{"formula": "low-density non-crystalline InGaZnO4 (mass density 4.75 g/cm³)", "case": "O atom (bonded to 1 In and 2 Ga; 3.53 Å from the defect) at interstitial H (charge -1; as H on metal; nearest metals Zn at 1.7 Å, In at 1.8 Å, Zn at 2.9 Å, In at 3.2 Å and Ga at 3.3 Å)", "xc": "DFT-r2SCAN", "remark": "such values missed their lab check; a learned potential made the glass; usually not the lowest form at this charge", "quadrupole coupling C_Q of ¹⁷O [MHz]": 5.27, "field-gradient asymmetry η": 0.37}
{"formula": "an isolated pair of neutral Ru and La atoms", "case": "lowest electronic state found, head-on collision, by centre-of-mass energy", "xc": "scalar-relativistic CCSD(T)", "remark": "not checked against measurements; less sure, as one determinant describes the pair poorly", "distance of closest approach (at 1 eV) [Å]": 1.697, "distance of closest approach (at 3 eV) [Å]": 1.658}
{"formula": "perovskite-structured SrTiO3", "case": "(110) film clamped to the lattice of SrVO3, space group Imma", "xc": "DFT (LDA)", "remark": "not checked against measurements", "strain energy relative to the stress-free cell [meV per formula unit]": 48.9, "mean in-plane stress (positive if tensile) [GPa]": -7.4, "imposed biaxial strain (positive if tensile) [%]": -2.01}
{"formula": "amorphous In-Ga oxide (In:Ga = 1:5)", "case": "Ga atom (neighbours O at 1.80, 1.83, 1.93 and 1.96 Å; nearest metal Ga at 2.91 Å; 2.04 Å from the defect) at an O vacancy (charge +2; the missing O was bonded to 3 Ga; nearest metals Ga at 2.0 Å, Ga at 2.2 Å, Ga at 2.3 Å, Ga at 3.2 Å and Ga at 3.9 Å)", "xc": "LAK on r2SCAN geometries", "remark": "such values missed their lab check; a learned potential made the glass", "quadrupole coupling C_Q of ⁷¹Ga [MHz]": 34.5, "field-gradient asymmetry η": 0.74}
{"formula": "amorphous SiO2 with 4.1 OH per nm²", "case": "reaction O-SiH3* + H2O → O-SiH2(OH)* + H2 (co-reactant's ligand exchange; following O-H* + SiH3(NiPr2) → O-SiH3* + HNiPr2; the grafted Si is bonded to one O of the surface), 1.45 nm² cell", "xc": "rev-vdW-DF2//r2SCAN+rVV10", "remark": "r2SCAN+rVV10 missed its lab check on barriers; one patch of a glass that a learned potential made", "activation barrier (from the adsorbed state) [eV]": 1.15, "transition-state energy (relative to the separated reactants) [eV]": 0.52, "reverse barrier (from the adsorbed products) [eV]": 1.79}
{"formula": "the gas-phase ion-pair formation e⁻ + SbH2F → SbHF⁺ + H⁻ + e⁻", "xc": "ωB97M-V//ωB97X-D3(BJ)", "remark": "not checked against measurements", "thermochemical threshold energy at 0 K [eV]": 10.62}
{"formula": "interstitial O2 in a-InGaZnO with In:Ga:Zn = 1:2:1", "case": "void-adjacent site where it sits as triplet O2 in charge state 0, neither O bonded to a metal, E_F at the CBM, relative to O2 gas", "xc": "HISS", "remark": "a learned potential made the glass; not checked against measurements, and a related check on crystals missed; without dispersion; one site in one model; includes a lasting rearrangement of the glass", "formation energy (charge -2) [eV]": -1.79}
{"formula": "bare Rh(111) slab", "case": "N atom (in C6H18HfN3; bonded to 2 C and Hf) of the adsorbed product of the step Hf(NMe2)4 → Hf(NMe2)3* + NMe2*, adsorbed at a surface density of 1.01 × 10¹⁴ per cm²", "xc": "r2SCAN on r2SCAN+rVV10 geometries", "remark": "the product may have lower forms", "Bader charge of N (ground state) [e]": -1.31}
{"formula": "cubic Cu4Al", "sg": "#198", "xc": "RPBE//rev-vdW-DF2", "harmonic enthalpy of formation at 298 K [eV/atom]": -0.120}
{"formula": "bare NiO(100)", "case": "etch step CHF3(g) → CHF2 (near the surface, with no covalent bond to it) + F (on 1 Ni) (CHF3 breaking its C-F bond), 1.38 nm² cell", "xc": "r2SCAN+rVV10", "remark": "its electronic state is in doubt; no Hubbard U", "zero-point correction to the activation barrier (from the adsorbed state) [eV]": -0.16, "zero-point correction to the transition-state energy (relative to the separated reactants) [eV]": -0.14, "zero-point correction to the reaction energy (from the separated reactants to the product) [eV]": -0.10}
{"formula": "AlN (0001) face with adsorbed fluorine (F/top-layer Al atomic ratio = 0.75)", "case": "Cl atom (bonded to Hf, and to Al of the surface; one of 2 alike) of intact adsorbed HfCl4, adsorbed at a surface density of 1.00 × 10¹⁴ per cm²", "xc": "r2SCAN+rVV10", "remark": "the slab has an unscreened polarization field; a bond of the surface opens", "bond length Cl-Hf [Å]": 2.58, "bond length Cl-Al (to the surface) [Å]": 2.30, "height above the adsorbate-free surface's top heavy atom [Å]": 0.6}
{"formula": "non-crystalline In-Zn oxide of metal composition In:Zn = 1:3", "case": "Zn atom (bonded to 4 O at 1.97 to 2.08 Å), sample 2, generated by quenching, no defect introduced", "xc": "HSE06 on r2SCAN geometries", "remark": "such values missed their lab check; a learned potential made the glass", "quadrupole coupling C_Q of ⁶⁷Zn [MHz]": 14.2}
{"formula": "the gas-phase ion-pair formation e⁻ + RuH2(PF3)4 → RuH2(PF3)3⁺ (rearranged) + PF3⁻ + e⁻", "xc": "r2SCAN-D4//ωB97X-D3(BJ)", "remark": "not checked against measurements", "thermochemical threshold energy at 0 K [eV]": 10.27}
{"formula": "germanium-doped GaAs (F-43m) with a dopant concentration of 8.1×10²⁰ atoms/cm³ (3.7% of the arsenic replaced)", "case": "regularly spaced neutral dopants, constrained to the pristine r2SCAN cell, no SO coupling", "xc": "LAK on r2SCAN geometries", "remark": "not checked against measurements", "shift of the valence band edge on doping (aligned at the host's cores) [eV]": 0.172, "spectral weight kept by the valence band edge [%]": 89, "share of the valence band edge on Ge [%]": 9.3, "shift of the conduction band edge on doping (aligned at the host's cores) [eV]": 0.067, "spectral weight kept by the conduction band edge [%]": 95, "share of the conduction band edge on Ge [%]": 0.6}
{"formula": "gas-phase dissociative electron attachment e⁻ + Ga(OMe)3 → Ga(OMe)2 + OCH3⁻", "xc": "ωB97M-V//ωB97X-D3(BJ)", "remark": "not checked against measurements", "thermochemical threshold energy at 0 K [eV]": 2.18}
{"formula": "O interstitial at the asymmetric Σ27 (1 -4 1)/(-11 -4 5) grain boundary in bcc Mo (θ = 35.4°)", "case": "site ranked 83 of 87 by stability with a machine-learned interatomic potential (1 = most stable), 0.79 solute atoms/nm²", "xc": "r2SCAN + Landauer transport", "remark": "this method missed its lab check on pure metals' clean boundaries; it moved off that site as it relaxed", "specific resistance added to the clean boundary's [fΩ m²]": 0.043, "specific resistance [fΩ m²]": 0.988, "mean electron reflection probability (incident from the (1 -4 1) grain) [%]": 55.0, "mean electron reflection probability (incident from the (-11 -4 5) grain) [%]": 54.3, "Landauer conductance per area [×10¹⁵ S/m²]": 0.5531}